* ScCuGe [P-62m]: r2SCAN+rVV10 volume 16 Å³ per atom
* AlPd2 [I4/mmm]: HSE06 volume 14 Å³ per atom
* SnSi7 [P3m1], +1.2% biaxial strain in the (0001) plane: revTPSS density of states within about 0.2 eV of the Fermi level 0.084 states/eV per atom
* LiO [P42/mnm], at 10 GPa: PBEsol lowest optical phonon at the zone centre (negative if imaginary) -77.37 cm⁻¹
* CsLiNiF6 [P312]: HSE06 (remark: without LO-TO splitting) top optical phonon 670 cm⁻¹
* Zr4Si2CN [P-3m1]: PET-OMat-S (machine-learned potential) shear modulus (Hill average) 73.35 GPa, Young's modulus (Hill average) 188.9 GPa, elastic constant C11 220.7 GPa, elastic constant C12 101.1 GPa, elastic constant C13 110.6 GPa, elastic constant C33 252.5 GPa
* Ta3Rh [Fm-3m]: rSCAN computed band gap 0.0 eV [lab value: Ta3Rh (A15, Pm-3n): band gap 0 eV (a metal, no gap)]
* ordered Mg1.5Zn0.5YSi2 [Fmmm]: r²SCAN density of states within about 0.4 eV of the Fermi level 0.292 states/eV per atom, highest zone-centre vibration of the computed cell 480.4 cm⁻¹
* LiInTe2 (lithium indium telluride) [P-3m1]: HSE06 mean electron mass 0.24 electron masses
* Fe3PbGe2 [P-6m2]: PBEsol+DMFT largest lasting moment of a d shell in the paramagnet 1.555 μB, largest instantaneous moment of a d shell 2.203 μB, mass enhancement of the quasiparticles 3.879
* CdRuNiPb [F-43m]: HSE06 volume 16 Å³ per atom
* Au2HgSiSe2Te2 [Fmm2]: PBEsol energy of formation -0.1 eV per atom